DFT results

monoclinic HfO2, Ta–Y complex (Ta_{Hf}–Y_{Hf}), charge +1, spin 1/2, about C1 symmetry, nucleus: Ta with 7 O at 1.90 to 2.20 Å, part of the defect, 3.71 Å from the atom with the most spin by DD-PBE0 on HSE06 geometries (remark: transition-metal guests' couplings missed their lab check; the isotropic part lacks core polarization) => ¹⁸¹Ta anisotropic hyperfine parameter b (A∥ = a + 2b) 0.17 MHz